1. B2 ZrCu, -0.75% biaxial strain in the (001) plane: EAM (force field) cell volume per atom 16 Å^3/atom
2. rock salt NaBr: DFT-PBEsol calculated density 3.282 g/cm3, mean NN distance 2.964 Å, cell length a 5.927 Å, average distance from the Br site to its 6 nearest neighbors 2.964 Å; vs measured: density = 3.2 g/cm³ (NaCl structure), a = 5.95 Å (rock salt, X-ray diffraction)
3. HgCdSnSe2S2 (C2): GLLB-SC electron band mass 0.17 m_0
4. AlScTa2O8 (P2): DFT-PBEsol shortest Sc–neighbor distance in the first coordination shell 2.038 Å, longest Sc bond length in the first coordination shell 2.137 Å
5. tetragonal K3CrF7 (P4/mbm, no. 127), spins ferromagnetic: DFT-PBE cell volume per atom 17 Å^3/atom
6. trigonal ordered InSe0.75S0.25 (P3m1, no. 156): DFT (LDA) ΔE_f -0.5 eV atom⁻¹
7. hexagonal GeC (P6_3/mmc, no. 194): rev-vdW-DF2 cell volume per atom 11 Å^3/atom
8. cubic BiCl3 (Pm-3m, no. 221), -2% biaxial strain in the (001) plane: DFT-PBEsol (remark: doubtful) lowest optical phonon frequency at Γ (imaginary shown as negative) -49.69 cm^-1
9. cubic CsCaCl3, -3% biaxial strain in the (110) plane: r2SCAN+rVV10 lowest optical phonon frequency at Γ (imaginary shown as negative) 48.20 cm^-1
10. orthorhombic YReMn11 (Imm2, no. 44): DFT-PBE largest local magnetic moment (spin contribution) 2.190 μB
11. tetragonal BaSrTi2O6 (P4/mmm, no. 123), +1.5% uniaxial strain along [001], other dimensions held: rigid-ion Morse (force field) (remark: without LO-TO splitting) ω_max(Γ) 690 cm^-1
12. trigonal In6PAs5 (P3m1, no. 156): PET-OMat-S (machine-learned potential) B_0 50 GPa
13. orthorhombic ordered Hf0.5Ti0.5O2 (Pmn2_1, no. 31), +2.25% shear strain between [001] and [010]: DFT-PBE (remark: doubtful) hole conductivity effective mass (directional harmonic mean) 4.195 m_0
14. Pd: DFT-PBEsol stiffness matrix element C44 75.96 GPa, Poisson's ratio ν_H in the Hill approximation 0.380, longitudinal sound velocity v_l (polycrystalline) 4.751 km s⁻¹, speed of sound (shear waves, polycrystal) 2.090 km s⁻¹, Debye characteristic temperature from elastic data 287.7 K; vs measured: C44 = 71.7 GPa (single crystal), Poisson's ratio = 0.39 (296 K, annealed), longitudinal speed of sound = 4540 m/s (fcc, 293 K), transverse speed of sound = 1900 m/s (fcc), Debye temperature = 270 K (resistivity, Bloch-Grüneisen fit, high-temperature value (theta/3 to theta))
15. rhombohedral ordered Ge0.5Sn0.5C (R3m, no. 160), +1.6% uniaxial strain along [0001]: DFT-PBE near-Fermi-level density of states (DOS, window half-width ≈ 0.2 eV) 0.090 states/eV per atom, strain energy 3.287 meV/atom, axial stress under uniaxial loading (tensile positive) 4.288 GPa
16. GeS, isolated sheet: WC electron band mass 0.17 m_0